We ran HSEsol on Hf$_3$N (P6$_3$22) (remark: without LO-TO splitting) and found that its highest zone-center phonon is 552 cm-1.